Calculated properties

a collision-limit estimate on ωB97M-V//PBE0-D3(BJ) run on gas-phase reaction ZrCl(OMe)3 → Zr(OMe)3 + Cl (remark: not checked against measurements) finished: log10 of an upper bound on the high-pressure rate constant in s⁻¹ (200 °C) = -37.9, log10 of an upper bound on the high-pressure rate constant in s⁻¹ (300 °C) = -28.1, log10 of an upper bound on the high-pressure rate constant in s⁻¹ (400 °C) = -21.3
a collision-limit estimate on CCSD(T)//PBE0-D3(BJ) run on the gas-phase reaction [MoOF4]2 → 2 MoOF4 (remark: not checked against measurements) finished: log10 of an upper bound on the high-pressure rate constant in s⁻¹ (200 °C) = 10.7, log10 of an upper bound on the high-pressure rate constant in s⁻¹ (300 °C) = 12.0, log10 of an upper bound on the high-pressure rate constant in s⁻¹ (400 °C) = 12.9
a collision-limit estimate on r2SCAN-D4//PBE0-D3(BJ) run on gas-phase reaction As(NMe2)2 → As(NMe2) + NMe2 (remark: not checked against measurements; a ground state's spin is unsure) finished: log10 of an upper bound on the high-pressure rate constant in s⁻¹ (200 °C) = -5.4, log10 of an upper bound on the high-pressure rate constant in s⁻¹ (300 °C) = -1.2, log10 of an upper bound on the high-pressure rate constant in s⁻¹ (400 °C) = 1.7
a collision-limit estimate on ωB97M-V//PBE0-D3(BJ) run on gas-phase reaction Si(NCO)(NMe2)3 → Si(NMe2)3 + NCO (remark: not checked against measurements) finished: log10 of an upper bound on the high-pressure rate constant in s⁻¹ (200 °C) = -40.0, log10 of an upper bound on the high-pressure rate constant in s⁻¹ (300 °C) = -29.6, log10 of an upper bound on the high-pressure rate constant in s⁻¹ (400 °C) = -22.3
a collision-limit estimate on PBE0-D3(BJ) run on gas-phase reaction CoCp(CO)(N2) → CoCp(CO) + N2 (remark: not checked against measurements; a ground state's spin is unsure; at the collision or kT/h limit) finished: log10 of an upper bound on the high-pressure rate constant in s⁻¹ (200 °C) = 13.0, log10 of an upper bound on the high-pressure rate constant in s⁻¹ (300 °C) = 13.1, log10 of an upper bound on the high-pressure rate constant in s⁻¹ (400 °C) = 13.1
a collision-limit estimate on CCSD(T)//PBE0-D3(BJ) run on gas-phase reaction InFCl2 → InCl2 + F (remark: not checked against measurements) finished: log10 of an upper bound on the high-pressure rate constant in s⁻¹ (200 °C) = -31.0, log10 of an upper bound on the high-pressure rate constant in s⁻¹ (300 °C) = -22.7, log10 of an upper bound on the high-pressure rate constant in s⁻¹ (400 °C) = -16.8
a collision-limit estimate on r2SCAN-D4//PBE0-D3(BJ) run on gas-phase reaction ScCp2(NCO) → ScCp2 + NCO (remark: not checked against measurements) finished: log10 of an upper bound on the high-pressure rate constant in s⁻¹ (200 °C) = -34.3, log10 of an upper bound on the high-pressure rate constant in s⁻¹ (300 °C) = -25.0, log10 of an upper bound on the high-pressure rate constant in s⁻¹ (400 °C) = -18.5
a collision-limit estimate on CCSD(T)//PBE0-D3(BJ) run on gas-phase reaction [WO2Cl2]2 → 2 WO2Cl2 (remark: not checked against measurements; at the collision or kT/h limit) finished: log10 of an upper bound on the high-pressure rate constant in s⁻¹ (200 °C) = 13.0
a collision-limit estimate on ωB97M-V//PBE0-D3(BJ) run on the gas-phase reaction W(SiMe3)Cl5 → WCl5 + SiMe3 (remark: not checked against measurements; spin-orbit coupling is treated only roughly) finished: log10 of an upper bound on the high-pressure rate constant in s⁻¹ (200 °C) = 3.0, log10 of an upper bound on the high-pressure rate constant in s⁻¹ (300 °C) = 5.7, log10 of an upper bound on the high-pressure rate constant in s⁻¹ (400 °C) = 7.7
a collision-limit estimate on ωB97M-V//PBE0-D3(BJ) run on the gas-phase reaction BiH2(OSiMe3) → BiH2 + OSiMe3 (remark: not checked against measurements) finished: log10 of an upper bound on the high-pressure rate constant in s⁻¹ (200 °C) = -13.9, log10 of an upper bound on the high-pressure rate constant in s⁻¹ (300 °C) = -8.2, log10 of an upper bound on the high-pressure rate constant in s⁻¹ (400 °C) = -4.3
a collision-limit estimate on CCSD(T)//PBE0-D3(BJ) run on gas-phase reaction HfCl4(thf) → HfCl4 + THF, thf: tetrahydrofuran (remark: not checked against measurements) finished: log10 of an upper bound on the high-pressure rate constant in s⁻¹ (200 °C) = 7.6, log10 of an upper bound on the high-pressure rate constant in s⁻¹ (300 °C) = 9.4, log10 of an upper bound on the high-pressure rate constant in s⁻¹ (400 °C) = 10.7
a collision-limit estimate on ωB97M(2)//PBE0-D3(BJ) run on gas-phase reaction LaCp2(NEtMe) → LaCp2 + NEtMe (remark: not checked against measurements) finished: log10 of an upper bound on the high-pressure rate constant in s⁻¹ (200 °C) = -18.3, log10 of an upper bound on the high-pressure rate constant in s⁻¹ (300 °C) = -11.8, log10 of an upper bound on the high-pressure rate constant in s⁻¹ (400 °C) = -7.2